Calculated properties

Task: estimate the r²SCAN result for an As dangling bond backed by one each of As, Ga and In, with an O atom added, near the interface of Al2O3 on As-terminated In0.5Ga0.5As(001) (interface 1 (Al2O3 on the upper As-terminated In0.5Ga0.5As(001) face), 0.9 Å into the In0.5Ga0.5As) (remark: one site in one model; a metastable level in HSE06; a lower structure may be missing; the passivant doesn't stay bonded at the defect; the defect moves or rebonds away from this site; the same calculation in HSE06 missed its lab check).
Answer: transition level above valence band of In0.5Ga0.5As (-2/-3) 0.15 eV

Q: What does binary-encounter-Bethe (BEB) theory on G0W0 levels//ωB97X-D3(BJ) give for gaseous TeMe(vinyl) (name: methyl(vinyl)tellurium) (remark: not checked against measurements)?
A: The electron-impact ionization rate coefficient (Maxwellian electrons, kT = 2 eV) is 1.1e-15 m³/s, the electron-impact ionization rate coefficient (Maxwellian electrons, kT = 3 eV) is 6e-15 m³/s, the electron-impact ionization rate coefficient (Maxwellian electrons, kT = 5 eV) is 2.9e-14 m³/s and the electron-impact ionization rate coefficient (Maxwellian electrons, kT = 10 eV) is 1.2e-13 m³/s.

Task: estimate the HSE06 on r2SCAN geometries result for a Ga atom (neighbours O at 1.87, 1.89, 1.91 and 2.17 Å; H at 1.69 Å; nearest metal Zn at 2.93 Å; 1.69 Å from the defect) at an O vacancy with one H 2.4 Å away (charge -1; as H on metal; the missing O was bonded to 1 In, 1 Ga and 2 Zn; the metals nearest to the vacant site are Zn at 1.5 Å, Zn at 1.6 Å, In at 2.0 Å, Ga at 3.0 Å and Ga at 3.6 Å) in amorphous oxide with a metal composition of In:Ga:Zn = 1:1:2 (remark: such values missed their lab check; a learned potential made the glass; it may ionize in a larger cell; metals trap two of the electrons, and in HSE06 such forms are almost never as stable as charge +1; includes a lasting rearrangement of the glass).
Answer: quadrupole coupling C_Q of ⁷¹Ga 15.7 MHz and field-gradient asymmetry η 0.58

Task: estimate the r²SCAN result for interstitial H in amorphous In-Hf-O with an In/Hf atomic ratio of 5/1 (S4 (155-atom structural model)) (remark: a learned potential made the glass; not checked against measurements).
Answer: mean energy over all O sites, relative to the most stable form found (charge +1) 0.87 eV and standard deviation of the energy over all O sites (charge +1) 0.39 eV

Q: What does rev-vdW-DF2 give for HCN adsorbed on Al-terminated θ-CuAl2(001) precovered with 8.2 N per nm² (1.46 nm² cell) (remark: this method missed its lab check on clean surfaces; the surface itself rearranges; the layer rearranges into a higher form than its reference, and a lower one may exist; the layer has a lower arrangement that the search missed; the search may have missed a lower arrangement of the layer; may include a further rebuilding of the surface)?
A: The adsorption energy (negative if bound) is -2.33 eV and the change in adsorption energy from the clean surface (positive if weaker) is -0.62 eV.

Q: What does HSE06 on r2SCAN+rVV10 geometries give for cubic zinc-blende AlN with 4.17% of the cations substituted by Fe (zero pressure, one Al46Fe2N48 SQS) (remark: this method missed its lab check)?
A: The calculated band gap (counting any defect levels) is 3.5 eV.

Q: What does RPBE//r2SCAN+rVV10 give for the reaction Al(acnac)2* + F* → Al vacancy + AlF(acnac)2(g) (acnac = 4-iminopent-2-en-2-olate) at a top Al atom (originally bonded to 6 F) on alpha-AlF3 (01-12), 6-fold coordinated site (periodic surface cell, 1.92 nm² in area) (remark: not checked against measurements; a state may be metastable)?
A: The desorption energy of the etch product is 1.22 eV.

Q: What does G0W0@ωB97X-D3(BJ)//ωB97X-D3(BJ) give for gaseous MgCp(OSiMe3) (name: (cyclopentadienyl)(trimethylsiloxo)magnesium) (remark: not checked against measurements)?
A: The binding energy of occupied level 2 (counted from the highest, with levels of like energy grouped) is 9.7 eV, the binding energy of occupied level 3 (counted from the highest, with levels of like energy grouped) is 11.4 eV, the binding energy of occupied level 4 (counted from the highest, with levels of like energy grouped) is 12.4 eV, the binding energy of occupied level 5 (counted from the highest, with levels of like energy grouped) is 13.1 eV, the binding energy of occupied level 6 (counted from the highest, with levels of like energy grouped) is 13.4 eV and the binding energy of occupied level 7 (counted from the highest, with levels of like energy grouped) is 13.4 eV.

Q: What does r²SCAN give for an N atom (bonded to 1 N at 1.36 Å and 3 Ti at 2.03 to 2.04 Å; bonded to the added N; in the electrode's outer plane) at N on O's site (0.7 Å outside the electrode's outer plane) in a stack of metal-insulator-metal stack of monoclinic (010) ZrO2 with (001) TiN electrodes and an additional oxygen dose of 5.5 × 10¹⁴ atoms/cm² (remark: one small model of the interface; includes a wider rearrangement of the stack; atoms move off their sites)?
A: The Bader charge of N (ground state) is -1.00 e.

Task: estimate the transition-state theory on HSE06-D3(BJ)//r2SCAN+rVV10 result for the reaction O-SiH3* + MeNH2 → O-SiH2(NHMe)* + H2 (co-reactant's ligand exchange; following O-H* + SiH3(NiPr2) → O-SiH3* + HNiPr2; the grafted Si is bonded to one O of the surface) on α-cristobalite SiO2(101) surface with 4.9 single silanol groups/nm² (simulation box cross-sectional area: 1.63 nm2) (remark: r2SCAN+rVV10 missed its lab check on barriers; a higher saddle may lie on the way).
Answer: log10 of the rate constant of crossing the barrier in s⁻¹ (from the adsorbed state, 300 °C) -0.5 and log10 of the rate constant of crossing the barrier in s⁻¹ (from the adsorbed state, 400 °C) 1.1

Q: What does ωB97X-D3(BJ) give for the gas-phase abstraction Ti(CH3CH(CH3)O)4 + CH3 → Ti(CH3CH(CH3)O)3(CH3C(CH3)O) + CH4?
A: The activation entropy at 298 K and 1 bar (from separated reactants, doublet path) is -131.2 J/(mol K) and the zero-point contribution to the activation enthalpy (from separated reactants, doublet path) is -3.7 kJ/mol.

Q: What does HSE06-D3(BJ)//r2SCAN+rVV10 with a CCSD(T) cluster correction give for the etch step Cl(g) → Cl (on the site's own Si), with the surface's Ge-Si parted (the first reaction of Cl• near the Si-Si back bond of (*Ge)(*Si)SiCl2; once the site has reacted with 1 Cl2) on Si0.5Ge0.5(100)(2×1) with one Cl per dimer atom (periodic surface cell, 1.22 nm² in area) (remark: not checked against measurements; includes the strain of a crowded layer; one random arrangement of the alloy; without the halogen atom's spin-orbit coupling)?
A: The adsorption energy before reaction (negative if bound) is -0.20 eV and the reaction energy (from the separated reactants to the product) is -2.21 eV.

Q: What does ωB97X-D3(BJ) give for the ligand redistribution BBr3(g) + SiCl(CH3)3(g) → BBr2Cl(g) + SiBr(CH3)3(g)?
A: The activation entropy at 298 K and 1 bar (from separated reactants, singlet path) is -175.5 J/(mol K) and the zero-point contribution to the activation enthalpy (from separated reactants, singlet path) is 3.2 kJ/mol.

Task: estimate the r2SCAN+rVV10 result for the band of the rock of CH3 bonded to N (the 2nd highest in wavenumber of 3 such; one mode per cell) at the reacting site after the step N-Hf(NH2)(NMe2)2* + NH3 → N-Hf(NH2)2(NMe2)* + HNMe2 (earlier: Hf(NMe2)4 binds at N-H and loses NMe2 as HNMe2, then NH3 replaces the grafted group's NMe2 with NH2, releasing HNMe2) on β-Si3N4(0001) with NH2 and NH coverages of 6.0 and 6.0 nm⁻² (computational cell 1.5 nm² in area) (remark: such values missed their lab check in r2SCAN+rVV10; the product may have lower forms).
Answer: harmonic wavenumber 1147 cm-1 and harmonic wavenumber with D in place of H 922 cm-1

Q: What does HSE06 (partly with r2SCAN force constants) + T-matrix and Boltzmann transport give for Sr replacing Ga in monoclinic gallium sesquioxide (octahedrally coordinated Ga site, q = -1, defect density 1e20 cm⁻³, without phonon-carrier scattering, orientation-averaged) (remark: the same calculation in r2SCAN missed its lab check on dopants that give free carriers; the defect's scattering is probably a little low)?
A: The lattice thermal conductivity at 300 K (with only the defect's force-constant change) is 13.0 W/(m K).

Task: estimate the harmonic transition-state theory on rev-vdW-DF2 result for CO* → C* + O* on Ir(100) (remark: this method missed its lab check on barriers).
Answer: log10 of the forward rate constant in s⁻¹ (200 °C) -10.3, log10 of the forward rate constant in s⁻¹ (300 °C) -6.5, log10 of the forward rate constant in s⁻¹ (400 °C) -3.8, log10 of the backward rate constant in s⁻¹ (300 °C, per site at unit coverages) 0.2 and log10 of the reaction probability per collision from the gas (300 °C) -3.0